Computed values

Calculations on CdTe:P ([P] = 10^18.8 cm⁻³, growth temperature 1000 °C, anion share 0.3) with VASP (PBEsol with hybrid band edges) yield a log10 of the holes per cm³ of 18.28, a log10 of the compensating charge per cm³ of 18.56, a log10 of the solubility per cm³ of 18.90 and a supersaturation of -0.0443 eV. With counterpoise-corrected MP2/CBS with CCSD(T) correction for pairs and strains, we obtain for the calculated (HF)₂(HCl)(HBr)(H₂S) structure a binding per molecule of 17.4 kJ/mol. Calculations on a (0001) slab of Ra₂Ba₂Pd₁₁Cd₂ in R3̄m, #166 with r2SCAN meta-GGA yield a work function of 1.70 eV. Calculations on LiLaSnSb in P4/nmm, #129 with r²SCAN+rVV10 yield a density of 5.97 g/cm³, an energy above competing phases of 69 meV/atom, a cohesive energy of 3.91 eV/atom and a states at Fermi level of 0.39 per eV per atom. With G0W0 with the Bethe-Salpeter equation (from r²SCAN), we obtain for hexagonal Mg₃BN₃ a calculated optical gap by G0W0 and the Bethe-Salpeter equation of 3.01 eV, an energy of the lowest direct exciton by G0W0 and the Bethe-Salpeter equation of 3.01 eV and a calculated binding energy of the exciton that the optical gap counts of 0.28 eV. With r²SCAN+rVV10, we obtain for Y₂O₂BrCl in P4mm, #99 a formation energy of -3.38 eV/atom. Calculations on Rb2Sn2O3 in R-3m with HSE06 hybrid DFT yield a calculated least direct gap of 1.74 eV. With r²SCAN+rVV10, we obtain for TlSbO₃ in P3̄1m, #162 a net magnetic moment of 0.00 μB/atom. With r²SCAN+rVV10, we obtain for the (0001) surface of SnSiO3 in R-3 a semilocal ionisation energy of 4.58 eV and a semilocal electron affinity of 2.79 eV. With our DFT code (r²SCAN), we obtain for 450 °C-annealed AlAs with a GaAs content of 40% and beryllium doping of 10^19.3 cm⁻³ (growth conditions: 600 °C, anion share 1, 10^−1 bar hydrogen) a log10 of the holes per cm³ of 19.30 and a supersaturation of 0.160 eV. With r2SCAN meta-GGA, we obtain for Sc₂O₂Se in P3̄m1, #164 a volume of 14.3 Å³/atom. With r²SCAN+rVV10, we obtain for RbScS2 in R-3m a calculated band gap of 2.08 eV. Calculations on Hf₄Hg₄C₃ in R3̄m, #166 with r2SCAN meta-GGA yield a density of 13.79 g/cm³, an energy above competing phases of 15 meV/atom, a cohesive energy of 5.22 eV/atom and a states at Fermi level of 0.32 per eV per atom. Calculations on Y2Pt in Pnma with r2SCAN meta-GGA yield a formation energy of -1.00 eV/atom. Calculations on Rh₂O₃(II) with r2SCAN meta-GGA yield a volume of 10.2 Å³/atom. With r²SCAN+rVV10, we obtain for a (100) slab of Ba₂ZnAsN in P4/mmm, #123 a work function of 2.41 eV. With r²SCAN+rVV10, we obtain for SrSbS₃ in Cc, #9 a net magnetic moment of 0.00 μB/atom. Calculations on CuGa₃S₅ in C2, #5 with r2SCAN meta-GGA yield a density of 3.92 g/cm³, an energy above competing phases of -4 meV/atom and a cohesive energy of 3.79 eV/atom. With r2SCAN meta-GGA, we obtain for a Hᵢ center in GdNiGa₄ in Cmcm, #63 a binding energy of one added H atom of -0.44 eV, a volume that one added H atom takes up of 4.9 Å³ and a change of the cell's net moment with one H atom added of 0.02 μB. With DFT (PBE), we obtain for ScSiTe in Cmcm, #63 a net magnetic moment of 0.00 μB/atom. Calculations on BiScGeTe₄ in P2₁/m, #11 with r²SCAN+rVV10 yield a volume of 32.4 Å³/atom. Calculations on Zn3As2O6 in Pbam with r²SCAN+rVV10 yield a density of 4.36 g/cm³, an energy above competing phases of -11 meV/atom and a cohesive energy of 4.10 eV/atom. In the lab, it shows a density of 4.28 g/cm³ (reinerite, calculated from X-ray cell). With r2SCAN meta-GGA, we obtain for ZnRh2O4 in Fd-3m a density of 7.20 g/cm³, an energy above competing phases of -37 meV/atom and a cohesive energy of 4.53 eV/atom. Calculations on ZrMo₂O₈ in P3̄m1, #164 with r²SCAN+rVV10 yield a density of 4.07 g/cm³, an energy above competing phases of 33 meV/atom and a cohesive energy of 6.24 eV/atom. Experimentally, ZrMo2O8 (phase not stated) has a density of 3.9 g/cm³. Calculations on cubic Na₃SbS₄ with r2SCAN meta-GGA yield a density of 2.87 g/cm³, an energy above competing phases of 5 meV/atom and a cohesive energy of 3.13 eV/atom. Calculations on a (022̄1) slab of Hf₂RhAl₃ in R3̄m, #166 with r²SCAN+rVV10 yield a surface energy of 2.15 J/m2. Calculations on Ba2H2Te in I4/mmm with the study of doping limits (r²SCAN, against HSE06's band edges) yield a p-type doping limit above the valence-band top of 1.65 eV, a n-type doping limit below the conduction-band bottom of -1.04 eV and a higher doping limit of 1.65 eV. With VASP (PBEsol), we obtain for CuInS2, doped with 10^16 cm⁻³ Zn, grown at 950 °C with anion share 1 and copper share 1 and 10^−2 bar of hydrogen, annealed at 400 °C (remark: hydrogen from H2 or its compound with the anion, whichever gives it the lower chemical potential) a log10 of the holes per cm³ of 20.70, a log10 of the compensating charge per cm³ of 18.42, a log10 of the solubility per cm³ of 21.29 and a supersaturation of -1.32 eV. With our DFT code (LDA), we obtain for Cd in a dilute Cu–Cd alloy at 415 °C and −0.8 GPa (remark: positive pressure is hydrostatic tension) an exchange barrier of 0.495 eV and a log10 of the solute's D in cm²/s of -16.74. With r2SCAN meta-GGA, we obtain for GaN: the GaN(10−10) surface with 2 N and 4 H added, structure 03b19a an energy from the start of -1.36 eV. Calculations on the Cd recoil in GaP under +0.8% strain with VASP (LDA) yield a displacement threshold of 9.06 eV, a least electron energy that displaces of 347 keV, an energy of the Frenkel pair of 4.50 eV and a barrier against return of 0.285 eV. With DFT-LDA, we obtain for RbPbF₃ in Pnma, #62 a density of 6.00 g/cm³.